Calculated properties

r2SCAN molecular dynamics predicts that one impact of a neutral 25 eV Xe atom on Si(100)-(2×1), with one Cl on each dimer atom (incident along the normal, aimed at a point 0.1 Å from the highest Si atom, on a line that passes 0.75 Å from Cl 1.9 Å above the top and 0.10 Å from Si at the top, slab at 0 K) (remark: not checked against measurements; one trajectory, not a mean) has a final translational energy E_f of scattered Xe of 2.83 eV, a kinetic energy of reflected xenon normalised to its impact energy (E/E_0) of 11.3 %, an outgoing angle of the reflected xenon atom with respect to the surface normal of 10 ° and a scattering angle of reflected Xe relative to the incident direction of 170 °.